First-principles data

Crystal; Case; Theory; Remark; Length of the O-O bond [Å]; Highest harmonic vibrational frequency of the defect atoms (host fixed) [cm-1]; Mean Bader atomic charge Q_B of the specified O atoms [e]
O at an interstitial site in low-density amorphous InGaZnO4, ρ = 4.75 g cm⁻³; charge 0, as a peroxide ion, with O bonded to Ga at 1.94 Å, Zn at 2.21 Å, and O bonded to Ga at 2.05 Å, In at 2.21 Å; r2SCAN; a learned potential made the glass; 1.488; 870; -0.72
O2 molecule at an interstitial site in amorphous InGaZnO with an In:Ga:Zn ratio of 2:3:1; charge 0, as a triplet O2 molecule, with O bonded to no metal, and O bonded to no metal; r2SCAN; a learned potential made the glass; 1.216; 1485; -0.09